r²SCAN predicts that H trapped at a vacancy of C in ZrC (Fm-3m) (remark: not checked against measurements) has a log10 of the vacancies per host atom needed to trap half of the H (100 °C) of -24.5, a log10 of the vacancies per host atom needed to trap half of the H (400 °C) of -13.5 and a log10 of the vacancies per host atom needed to trap half of the H (800 °C) of -8.5.

r²SCAN+rVV10 predicts that the etch step (*N)2SiF2 + H2O(g) → (*N)SiF2(OH) + *NH (H2O breaking the Si-N back bond; once the site has reacted with 1 HF) on non-crystalline Si₃N₄ with surface concentrations [NH₂] = 4.3 nm⁻² and [NH] = 4.3 nm⁻² (site: Si, initial bonds: F 1.59 Å, F 1.60 Å, N 1.72 Å, N 1.73 Å, bond broken: 1.72 Å, cell area: 1.16 nm²) (remark: its edge-sharing tetrahedra may be unusually reactive; one patch of a glass that a learned potential made; one site of one small amorphous model; the surface is metastable, as it has a lower form) has a length of the new Si-O bond in the product of 1.62 Å and a length of the new N-H bond in the product of 1.02 Å.

ωB97X-D3(BJ) predicts that the gas-phase insertion RhCl(CO)2 + SiH2 → Rh(SiH2Cl)(CO)2 (remark: the bond is only partly broken in the product) has a Hirshfeld charge on the Rh in the product of 0.06 e and a Hirshfeld charge on the Si in the product of 0.19 e.

HSE06 ΔSCF on r²SCAN geometries gives an O atom (neighbours Ga at 1.90 Å (which has 4 O), Ga at 2.04 Å (5 O), Zn at 2.05 Å (4 O); 2.38 Å from the defect) at an O vacancy (charge +2; the missing O was bonded to 2 In, 1 Ga and 1 Zn; nearest metals In at 2.1 Å, Ga at 2.2 Å, Zn at 2.5 Å, Zn at 3.6 Å and In at 3.6 Å) in amorphous In-Ga-Zn oxide (In:Ga:Zn = 1:3:2) (remark: not checked against measurements; a learned potential made the glass; without the cell's charged background, about 0.2 eV higher per unit of positive charge) a core-level O 1s binding-energy shift (relative to its element's mean in the defect-free film) of 0.14 eV.

PBEsol + Boltzmann transport with a constant mean free path predicts that Mg₄Ir₇As₆ (Im3̄m) (crystal structure from r2SCAN) (remark: the same calculation in r2SCAN missed its lab check) has an apparent carrier density from the size of the mean Hall coefficient at 295 K of 6.45 ×10²² cm⁻³ and a Hall mobility at 295 K per nm of mean free path of 0.397 cm²/(V s).

r²SCAN gives a substitutional arsenic impurity at the oxygen site in β-Ga₂O₃ (O sublattice position coordinated by 3 Ga atoms, mean separation 1.91 Å, total spin magnetization 1 μB (charge state 0), 0 μB (charge state -1)) (remark: one charge is never the lowest (negative U); the host also self-traps holes; such values missed their lab check) an emission width at 0 K (hole capture at charge -1) of 0.45 eV.

rev-vdW-DF2 predicts that SiH₃Br* dissociation to SiH₂Br* + H* over the hexagonal MoSi₂(101̄1) surface with Si termination (remark: not checked against measurements) has a reaction energy (each species adsorbed separately) of -0.85 eV.

HSE predicts that Pt on Al's site in α-Al2O3 (R-3c) has a distance from the Pt atom to its nearest neighbour, O (charge +2) of 1.90 Å, a displacement of the Pt atom from the lattice site (charge +2) of 0.09 Å, a distance from the Pt atom to its nearest neighbour, O (charge +1) of 1.98 Å, a displacement of the Pt atom from the lattice site (charge +1) of 0.09 Å, a distance from the Pt atom to its nearest neighbour, O (charge 0) of 1.99 Å and a displacement of the Pt atom from the lattice site (charge 0) of 0.03 Å.

DD-PBE0 gives F on O's site in amorphous Ga-Zn oxide (Ga:Zn = 2:1) (at an O site originally bonded to Ga at 1.85 Å, Ga at 1.92 Å, Zn at 2.20 Å, Zn at 2.24 Å) (remark: a learned potential made the glass; not checked against measurements; one site in one model; may include the glass's own relaxation; includes a lasting rearrangement of the glass) a transition level below conduction band (+1/-1) of -0.20 eV.

LAK on r²SCAN geometries gives H-doped In₂O₃ (Ia-3, 4.17% of O sites substituted, 1.9×10²¹ cm⁻³) (periodically doped with neutral impurities, r2SCAN cell parameters from before doping, excluding SOC) (remark: not checked against measurements) a shift on doping of the lowest level into which the valence band edge splits of -0.100 eV, a spectral weight of the lowest level into which the valence band edge splits of 33 %, a shift on doping of the second-lowest level into which the valence band edge splits of -0.010 eV and a spectral weight of the second-lowest level into which the valence band edge splits of 58 %.

HSE06 on r²SCAN+rVV10 geometries gives MoS₂ (4 layers, stacked AbA BcB CaC AbA) (site order bottom to top, uppercase = anion, E_ext = D/ε0 along +z (up), fixed ions) (remark: not checked against measurements) an out-of-plane electronic polarizability per area over ε0 (slope of the potential step against the field) of 20.30 Å.

r²SCAN+rVV10 predicts that the reaction B-N + H2 → B-H + H-N of one molecule with one B-N bond in a-SiBCN containing 8 at.% H (Si₂₈B₂₄N₅₄C₈H₁₀ cell) (at one 1.4 Å bond picked as typical, with the attacked B bonded to 2 N and 1 C, and the leaving N to 1 H, 1 B and 1 Si at angles of 120° and 123° to the bond, at the transition state) (remark: the glass is a bond-switching model; the attacked bond doesn't fully break) has a Bader charge of the attacked B of 2.12 e, a Bader charge of the leaving N of -1.82 e, a Bader charge of the molecule's attacking H of -0.46 e and a Bader charge of the transferred H of 0.35 e.

r²SCAN-D4//ωB97X-D3(BJ) predicts that the gas-phase dissociative ionization e⁻ + Al(CH2tBu)Cl2 → AlCl2 + CH2tBu⁺ (rearranged) + 2 e⁻ (remark: not checked against measurements) has a thermochemical threshold energy at 0 K of 9.61 eV.

r²SCAN+rVV10 gives a surface F atom (bonded to Ti; level with the surface's top heavy atom; one of 6 alike) of fluorinated anatase TiO2(101), with 5.2 terminal F and 5.2 bridging F per nm² a bond length F-Ti of 1.75 Å.

r²SCAN-D4//ωB97X-D3(BJ) gives the reactant complex of the gas-phase reaction Hf(MeCp)2(CH3)2 + Si(OH)2(OSiH3)2 → Hf(OSi(OH)(OSiH3)2)(MeCp)(CH3)2 + MeCpH (singlet; second reactant: a molecular model of a geminal silanol; surface modeled: silica; MeCpH: 1-methylcyclopentadiene) (remark: not checked against measurements) an enthalpy at 298 K relative to the separated reactants of -29.1 kJ/mol.

ωB97M-V//ωB97X-D3(BJ) gives gaseous Ir(O2CH)3 (name: tris(formato)iridium) a ground-state spin multiplicity of 1.

DD-RSH-CAM predicts that S on O's site in rhombohedral YOF (R-3m) (remark: a charge may not be stable; the carriers may be the host's own; the host's gap may be too wide) has a transition level above valence band (0/-1) of 7.32 eV, a transition level below conduction band (0/-1) of 1.21 eV, a transition level above valence band (-1/-2) of 7.47 eV and a transition level below conduction band (-1/-2) of 1.05 eV.

r²SCAN-D4//ωB97X-D3(BJ) predicts that gas-phase InF₂Br fragmenting into InFBr and atomic fluorine (remark: not checked against measurements) has a bond dissociation energy at 0 K of 4.35 eV.

r²SCAN+rVV10//rev-vdW-DF2 gives Si₂* → 2 Si* on Rh(211) (remark: not checked against measurements; an adsorbate's atoms are at most weakly bonded to each other; the slab's lower magnetic state isn't used) a reaction energy (each species adsorbed separately) of -0.30 eV.

ωB97M-V/SMD//B3LYP-D4 predicts that the third transition state in the aqueous cleavage of the Si-O bond of Si(OH)F2-OSiH3 (a cluster model of SiO2) by water (helped by H2PO4⁻) (3 further explicit waters, etchant at 1 mol/L, associative path; at this point: H transfer) has a Si-O Wiberg bond order (bond to the leaving group) of 0.42, an intrinsic atomic orbital charge on the central Si of 1.96 e and an intrinsic atomic orbital charge on the leaving O of -0.91 e.

r²SCAN+rVV10 gives the reaction La-O + NH3 → La-NH2 + H-O of one molecule with one La-O bond in amorphous LaAlO3 (lowest found in a search over such bonds) (remark: this method missed its lab check on reaction energies; a learned potential made the glass; the search is unsure in glasses with a metal; the attacked bond doesn't fully break) a reaction energy (from the free gas and the empty glass, negative if favourable) of -0.80 eV.

transition-state theory on ωB97M-V//r²SCAN+rVV10 gives (cyclopentadienyl)tris(dimethylamido)hafnium adsorbed on a full inhibitor layer of butylamine (bound by BuNH2 + OH* → C4H10N* + H2O; 4.2 per nm²) on amorphous HfO2 with 6.7 OH per nm² (1.19 nm² cell) (remark: not checked against measurements; one patch of a glass that a learned potential made; with estimated vibrations) a Arrhenius activation energy of molecular desorption (250 °C) of 0.88 eV, a log10 of the rate constant of molecular desorption in s⁻¹ (150 °C) of 8.6, a log10 of the rate constant of molecular desorption in s⁻¹ (250 °C) of 10.6 and a log10 of the rate constant of molecular desorption in s⁻¹ (350 °C) of 11.9.

TASK on r²SCAN geometries predicts that zinc-blende SiC (3C, F-43m) with 3.7% Bi substitution on the C sublattice (1.8×10²¹ dopants/cm³) (periodically doped with neutral impurities, r2SCAN cell parameters from before doping, excluding SOC) (remark: not checked against measurements) has a Fermi level above the conduction band edge (undoped host with as many electrons in rigid bands) of 0.761 eV and a density of states at the Fermi level (undoped host with as many electrons in rigid bands) of 4e+21 per eV per cm³.

rev-vdW-DF2 predicts that an adlayer of CN on the Si termination of Mo₅Si₃(110) (supercell area of 1.01 nm²) (remark: not checked against measurements; the surface itself rearranges; at best metastable in rev-vdW-DF2; may be far too high, as forms that rebuild the surface were set aside) has a mean formation energy per adsorbate (13.9 per nm², against CH4(g), NH3(g) and H2(g)) of 3.08 eV and a mean formation energy per adsorbate (14.9 per nm², against CH4(g), NH3(g) and H2(g)) of 3.27 eV.

r²SCAN gives antipolar orthorhombic (Pbca) HfO2 with Co on 9.38% of the cation sites and compensating vacancies on 4.69% of the O sites (stress-free, one quasi-random Hf29Co3O61 cell) (remark: not checked against measurements) a shortest edge of the pseudocubic cell of 5.021 Å, a middle edge of the pseudocubic cell of 5.081 Å and a longest edge of the pseudocubic cell of 5.178 Å.

DD-r²SCAN gives a vacancy on the nitrogen sublattice paired with a substitutional lithium impurity at the gallium site in hexagonal GaN (lowest formation energy configuration for each q) (remark: not checked against measurements) a relaxation volume (charge -1, Fermi level at the valence band top) of -2.3 Å³, a relaxation volume (charge -1, Fermi level at the conduction band bottom) of -8.3 Å³, a slope of the formation energy with tensile biaxial strain in the (001) plane (charge -1, Fermi level at the valence band top) of 108 meV/% and a slope of the formation energy with tensile strain under uniaxial stress along [100] (charge -1, Fermi level at the valence band top) of 36 meV/%.

TASK predicts that O-deficient site (V_O) with 2 H added, close to the a-Al₂O₃/a-InGa₃Zn₂O₈ interface (5.2 Å into the a-Al₂O₃ from interface 1) (remark: one site in one model; a metastable level in HSE06; the same calculation in HSE06 missed its lab check) has a transition level above valence band of amorphous InGa3Zn2O8 (+1/0) of 0.96 eV.

LAK on r²SCAN geometries gives an O atom (bonded to 3 In and 1 Ga; 2.99 Å from the defect) at an O vacancy (charge +2; the missing O was bonded to 1 In and 2 Ga; nearest metals Ga at 1.8 Å, In at 2.3 Å, Ga at 2.7 Å, Ga at 2.8 Å and In at 3.2 Å) in amorphous In-Ga oxide (In:Ga = 1:1) (remark: such values missed their lab check; a learned potential made the glass; includes a lasting rearrangement of the glass) a quadrupole coupling C_Q of ¹⁷O of 2.02 MHz.

B2GP-PLYP-D3(BJ)//ωB97X-D3(BJ) predicts that gaseous SiMe2Cl (name: chlorodimethylsilicon) (remark: not checked against measurements) has a vertical ionization energy of 7.83 eV, an adiabatic ionization energy of 6.67 eV, a vertical electron affinity of 0.68 eV and an anion vertical detachment energy of 2.11 eV.

HSE06 band edges on the r²SCAN+rVV10 line-up predicts that a shorted metal-ferroelectric-metal structure of Pca2_1 Hf₀.₅Zr₀.₅O₂(001) with Au(111) as top and bottom electrodes (8 cation layers thick, ordered alloy, fcc Au strained to match the film, abrupt interfaces, single domain, polarization relative to cubic fluorite) (remark: this method missed its lab check; an electrode reconstructed) has an electron barrier (interface that the polarization points away from) of 3.30 eV, an electron barrier (interface that the polarization points toward) of 3.28 eV, a hole barrier (interface that the polarization points away from) of 2.53 eV and a hole barrier (interface that the polarization points toward) of 2.55 eV.

binary-encounter-Bethe (BEB) theory on Hartree-Fock orbitals with an ωB97M-V threshold predicts that gaseous AsO2I (name: iododioxoarsenic) (remark: not checked against measurements) has an electron-impact ionization rate coefficient (Maxwellian electrons, kT = 2 eV) of 1.6e-16 m³/s, an electron-impact ionization rate coefficient (Maxwellian electrons, kT = 3 eV) of 1.6e-15 m³/s, an electron-impact ionization rate coefficient (Maxwellian electrons, kT = 5 eV) of 1.2e-14 m³/s and an electron-impact ionization rate coefficient (Maxwellian electrons, kT = 10 eV) of 6.4e-14 m³/s.

r²SCAN+rVV10 gives t-phase HfO₂ (P42/nmc) with 3.12% Mg (cation-site basis) and 1.56% compensating O vacancies (O-site basis) (-2% biaxial strain relative to the polar phase's (001) plane, lowest-energy orientation for this phase, one Hf₃₁MgO₆₃ SQS cell) a mean Bader charge of Mg of 1.77 e, a mean Bader charge of Hf of 2.73 e and a mean Bader charge of O of -1.37 e.